Computed values

Formula  Space group  Case  Method  Result
B2 LuAu  -  -  r²SCAN  average DOS within approximately ±0.2 eV of the Fermi level 0.459 states/eV per atom; mean Fermi velocity ⟨vF⟩ 7.843 10⁵ m/s
SnGeSiN4  Pm  Sb substituting for Sn (site 1 of 2), 1 in 4  GGA-PBEsol  substitution energy 1.69 eV